Computed values

With r2SCAN-D4//ωB97X-D3(BJ), we obtain for the gas-phase dissociative ionization e⁻ + SeMeBr → SeMe⁺ + Br + 2 e⁻ (remark: not checked against measurements) a thermochemical threshold energy at 0 K of 11.04 eV. With ωB97M-V//ωB97X-D3(BJ), we obtain for the gas-phase dissociative electron attachment e⁻ + Ga(NEt2)3 → Ga(NEt2)2⁻ + NEt2 (remark: not checked against measurements) a thermochemical threshold energy at 0 K of 1.53 eV. Calculations on the gas-phase ion-pair formation e⁻ + GeH3Br → GeH3⁺ + Br⁻ + e⁻ with r2SCAN-D4//ωB97X-D3(BJ) (remark: not checked against measurements) yield a thermochemical threshold energy at 0 K of 8.31 eV. Calculations on the electron-impact fragmentation of CFBr3 gas into the cation CFBr2⁺ and the atomic anion Br⁻ with B2GP-PLYP-D3(BJ)//ωB97X-D3(BJ) (remark: not checked against measurements) yield a thermochemical threshold energy at 0 K of 7.19 eV. With ωB97M-V//ωB97X-D3(BJ), we obtain for the gas-phase ion-pair formation e⁻ + MoCp(CO)2 → Mo(CO)2⁺ + Cp⁻ + e⁻ (remark: not checked against measurements; far from the other functionals) a thermochemical threshold energy at 0 K of 9.32 eV. Calculations on the gas-phase dissociative ionization e⁻ + AlH3(NCMe) → AlH2(NCMe)⁺ + H + 2 e⁻ (NCMe: acetonitrile) with CCSD(T)//ωB97X-D3(BJ) (remark: not checked against measurements) yield a thermochemical threshold energy at 0 K of 8.87 eV. With PBE0-D3(BJ)//ωB97X-D3(BJ), we obtain for the gas-phase dissociative ionization e⁻ + RuCl2(OH) → RuCl2⁺ + OH + 2 e⁻ (remark: not checked against measurements; a ground state's spin is unsure) a thermochemical threshold energy at 0 K of 12.09 eV. With B2GP-PLYP-D3(BJ)//ωB97X-D3(BJ), we obtain for ion-pair production in the gas phase (e + Ta(NH2)3 → Ta(NH2)2⁺ + NH2⁻ + e) (remark: not checked against measurements; a ground state's spin is unsure) a thermochemical threshold energy at 0 K of 10.07 eV. With r2SCAN-D4//ωB97X-D3(BJ), we obtain for the gas-phase dissociative ionization e⁻ + HfCl3(NEt2) → HfCl2(NEt2) + Cl⁺ + 2 e⁻ (remark: not checked against measurements) a thermochemical threshold energy at 0 K of 18.35 eV. With ωB97M-V//ωB97X-D3(BJ), we obtain for the SiH3⁺ + Se(SiH3) + 2e⁻ fragmentation channel of gas-phase Se(SiH3)2 under electron impact (remark: not checked against measurements) a thermochemical threshold energy at 0 K of 11.23 eV. With r2SCAN-D4//ωB97X-D3(BJ), we obtain for the gas-phase dissociative electron attachment e⁻ + ZnEt(OEt) → Zn(OEt) + C2H5⁻ (remark: not checked against measurements) a thermochemical threshold energy at 0 K of 3.16 eV. Calculations on ion-pair production in the gas phase (e + Ir(OH)3 → Ir(OH)2⁺ + OH⁻ + e) with ωB97M-V//ωB97X-D3(BJ) (remark: not checked against measurements; includes a large, rough spin-orbit shift) yield a thermochemical threshold energy at 0 K of 10.08 eV.